DFT results

compound & system & theory & remark & result \\
\hline
peroxide defect (q = +2) formed by hole self-trapping in amorphous In-Ga oxide with In:Ga = 2:1 & within a few Å of a VBM O site, initial bond lengths: O–Ga 1.94 Å, O–In 2.14 and 2.14 Å & r2SCAN & a learned potential made the glass; not checked against measurements, and a related check on crystals missed; a single hole may be bound too weakly; one site in one model & effective correlation energy U -0.42 eV \\
C vacancy near the interface of SiO2 on 4H-SiC(1-100) & interface 1, 5.6 Å deep in SiC (4H polytype), site with Si coordination number 4 & HISS & one site in one model; not converged with the cell's size; an unsure charge correction; the same calculation in HSE06 missed its lab check & effective correlation energy U (charge -1) -0.50 eV; effective correlation energy U (charge -2) 0.28 eV; effective correlation energy U (charge -3) 0.19 eV \\
H interstitial near the amorphous SiO2/amorphous InGaZnO4 interface & 6.0 Å deep in the amorphous SiO2 measured from interface #2, number of bonds: 1 to O for charge +1 e, 1 to Si for charge -1 e & TASK & one site in one model; its depth differs with its charge; the same calculation in HSE06 missed its lab check & effective correlation energy U (charge 0) -2.71 eV \\
interstitial H atom close to the interface of HfO2/SiO2 with Si0.75Ge0.25(001) pseudomorphically strained to Si & 0.6 Å into the amorphous SiO2 from interface 4, the lower (001) face of Si0.75Ge0.25 against SiO2, bonded to 2 Si at charge +1, bonded to 1 Si at charge -1 & HSE06 & one site in one model; a lower state of another sort isn't counted; its depth differs with its charge; this method missed its lab check & effective correlation energy U (charge 0) 0.71 eV \\
N_O defect in a-In-Zn-O (In/Zn = 2/1) & on O site, pre-defect bond distances 1.98 Å to Zn and 2.12/2.12/2.59 Å to In & HSE06 (relaxed in HSE06) & a learned potential made the glass; not checked against measurements, and a related check on crystals missed; one site in one model & effective correlation energy U -0.09 eV \\
interstitial O in amorphous Ga-Zn oxide (Ga:Zn = 2:1) & at a site where it rests at charge 0 as a peroxide ion, with O bonded to Ga at 2.06 Å, Ga at 2.22 Å, and O bonded to Ga at 1.95 Å, Ga at 2.08 Å & HSE06 & a learned potential made the glass; not checked against measurements, and a related check on crystals missed; a single hole may be bound too weakly; one site in one model & effective correlation energy U -0.33 eV \\
nitrogen substituting for oxygen in amorphous indium gallium zinc oxide (In:Ga:Zn = 2:2:1) & mean for 4 sites with 1 indium and 2 gallium next to the oxygen being replaced & HSE06 & a learned potential made the glass; not checked against measurements, and a related check on crystals missed; a single hole may be bound too weakly & effective correlation energy U 0.41 eV \\
interstitial O in a non-crystalline In-Ga-Zn mixed oxide (In:Ga:Zn = 3:1:1 by moles of metal) & at a site where it rests at charge 0 as a peroxide ion, with O bonded to Zn at 2.00 Å, In at 2.19 Å, In at 2.21 Å, and O bonded to In at 2.33 Å, In at 2.42 Å, Zn at 2.50 Å, In at 2.55 Å & HSE06 (relaxed in HSE06) & a learned potential made the glass; not checked against measurements, and a related check on crystals missed; one site in one model & effective correlation energy U -0.30 eV \\
near-interface N vacancy in Al2O3/GaN(0001) & 3.5 Å deep in GaN from interface 2, the N-polar (000-1) face of GaN in contact with Al2O3, 4-fold Ga coordinated & r2SCAN & one site in one model; the same calculation in HSE06 missed its lab check & effective correlation energy U (charge +1) 2.36 eV; effective correlation energy U (charge 0) 0.07 eV \\
a Ge vacancy near the interface of pseudomorphic Si0.75Ge0.25 on Si(001) & 0.7 Å into the Si0.75Ge0.25 from interface 1, at a site bonded to 4 Si & HISS & one site in one model; a nearby site is lower; a lower state of another sort isn't counted; the same calculation in HSE06 missed its lab check & effective correlation energy U (charge +1) 0.13 eV \\
interstitial O in amorphous In-Ga-Zn oxide (In:Ga:Zn = 1:2:1) & at a site where it rests at charge 0 as a peroxide ion, with O bonded to Ga at 1.89 Å, Zn at 2.09 Å, and O bonded to Zn at 2.03 Å, In at 2.16 Å & r2SCAN & a learned potential made the glass; not checked against measurements, and a related check on crystals missed; a single hole may be bound too weakly; one site in one model; a lower form of another sort isn't counted & effective correlation energy U -1.14 eV \\
an O vacancy near the interface of amorphous Al2O3 on amorphous SiO2 & 3.0 Å into the amorphous SiO2 from interface 2, at a site bonded to 2 Si & TASK & one site in one model; not converged with the cell's size; the same calculation in HSE06 missed its lab check & effective correlation energy U (charge +1) -0.54 eV \\
interstitial molecular O2 in amorphous indium gallium oxide (In:Ga = 1:1) & site next to a void, relaxing at q = 0 to triplet O2 with no O–metal bonds & HSE06 (relaxed in HSE06) & a learned potential made the glass; not checked against measurements, and a related check on crystals missed; one site in one model & effective correlation energy U 0.59 eV \\
a-InGaZnO4 (cooled at 270 K/ps) with interstitial O & site hosting a peroxide anion at net defect charge 0, cation–O distances 1.95 Å (Ga) and 2.02 Å (Zn) for one atom, 1.95 Å (Zn) and 2.15 Å (In) for the other & r2SCAN & a learned potential made the glass; not checked against measurements, and a related check on crystals missed; a single hole may be bound too weakly; one site in one model & effective correlation energy U -0.34 eV \\
interstitial H near the interface of Al2O3 on 4H-SiC(0001) & 2.5 Å into the 4H-SiC from interface 1, the Si face, (0001), of 4H-SiC against Al2O3, bonded to 1 C + 1 Si at charge +1, bonded to 3 Si at charge -1 & TASK & one site in one model; its depth differs with its charge; the same calculation in HSE06 missed its lab check & effective correlation energy U (charge 0) -1.79 eV \\
N on O's site in amorphous In-Ga-Zn oxide (In:Ga:Zn = 4:1:1) & mean over sites & r2SCAN & a learned potential made the glass; not checked against measurements, and a related check on crystals missed; a single hole may be bound too weakly & effective correlation energy U 0.32 eV \\
H interstitial near the amorphous ZrO2/amorphous Al2O3 interface & 2.7 Å deep in the amorphous Al2O3 measured from interface #1, number of bonds: 1 to O for charge +1 e, 1 to Al for charge -1 e & HISS & one site in one model; the same calculation in HSE06 missed its lab check & effective correlation energy U (charge 0) -3.62 eV \\
interstitial O in a non-crystalline In-Ga-Zn mixed oxide (In:Ga:Zn = 10:1:1 by moles of metal) & site optimized at q = 0 to a peroxide unit, with In neighbors 2.18 and 2.26 Å from one O and 2.16 and 2.22 Å from the other & r2SCAN & a learned potential made the glass; not checked against measurements, and a related check on crystals missed; a single hole may be bound too weakly; one site in one model & effective correlation energy U -0.19 eV \\
near-interface N vacancy in Al2O3/Al0.25Ga0.75N(0001) & depth 1.5 Å in Al0.25Ga0.75N from interface 1 (Ga-polar (0001) Al0.25Ga0.75N/Al2O3), site with 1 Al and 3 Ga neighbours & TASK & one site in one model; the defect moves or rebonds away from this site; not converged with the cell's size; the same calculation in HSE06 missed its lab check & effective correlation energy U (charge +2) -0.03 eV; effective correlation energy U (charge +1) 2.70 eV \\
V_O defect in the interface region of a-HfO2 on a-In3GaZn2O8 & 5.5 Å from interface 2 in a-In3GaZn2O8, coordinated by 1 Ga, 1 In and 1 Zn & r2SCAN & one site in one model; a nearby site is lower; a lower state of another sort isn't counted; not converged with the cell's size; a lower structure may be missing; the same calculation in HSE06 missed its lab check & effective correlation energy U (charge +1) -0.44 eV \\
interstitial H near the SiO2/Si0.75Ge0.25(001) interface, with the Si0.75Ge0.25 strained to Si & 2.0 Å deep in the amorphous SiO2 measured from interface #2, number of bonds: 1 to O for charge +1 e, 1 to H for charge -1 e & HSE06 & one site in one model; the defect moves or rebonds away from this site; its depth differs with its charge; this method missed its lab check & effective correlation energy U (charge 0) -0.04 eV \\
interstitial O2 molecule in a-InGaZnO of composition In:Ga:Zn = 4:2:3 & site next to a void, relaxing at q = 0 to triplet O2 with one O–In bond of 2.58 Å and no metal bond on the other O & r2SCAN & a learned potential made the glass; not checked against measurements, and a related check on crystals missed; one site in one model & effective correlation energy U 0.18 eV \\
interstitial O in amorphous In-Ga-Zn oxide (In:Ga:Zn = 1:3:6) & at a site where it rests at charge 0 as a peroxide ion, with O bonded to Ga at 1.88 Å, Zn at 2.04 Å, and O bonded to Ga at 1.99 Å, Zn at 2.00 Å & HISS & a learned potential made the glass; not checked against measurements, and a related check on crystals missed; a single hole may be bound too weakly; one site in one model; a lower form of another sort isn't counted & effective correlation energy U -1.52 eV \\
an O vacancy near the interface of amorphous HfO2 on amorphous InGa3Zn2O8 & 2.0 Å into the amorphous HfO2 from interface 1, at a site bonded to 3 Hf + 1 Zn & HISS & one site in one model; includes a wider rearrangement of the stack; a charge may be bound only by the small cell; a lower structure may be missing; the same calculation in HSE06 missed its lab check & effective correlation energy U (charge +1) -1.18 eV \\